We ran PBEsol on the (110) surface of TiCrN2 (P4/mmm) (4.2 Å film) and found that its net magnetization is 0.5 μ_B/atom.
When the (110) surface of MnRh (Pm-3m) (12.7 Å film) is calculated with PBEsol, the net magnetization is 2.0 μ_B/atom.
We ran PBEsol on rhombohedral ScFeCl₆ (R3, #146) and found that its net magnetization is 0.6 μ_B/atom.
When the (110) surface of Fe2CoPd (P4/mmm) (5.7 Å film) is calculated with LDA, the net magnetization is 2.0 μ_B/atom.
When a tetragonal FeCoNi(100) slab (I4mm, #107) (4.9 Å thick film) is calculated with WC, the net magnetization is 1.7 μ_B/atom.
We ran PBE on a hexagonal Tl₂VCS(112̄0) slab (P6̄m2, #187) (6.9 Å thick film) and found that its net magnetization is 0.2 μ_B/atom.
When a bcc Fe(001) slab (Im3̄m, #229) (9.8 Å thick film) is calculated with WC, the net magnetization is 2.4 μ_B/atom.
When a rhombohedral KCrS₂(112̄0) slab (R3̄m, #166) (5.4 Å thick film) is calculated with LDA, the net magnetization is 0.5 μ_B/atom.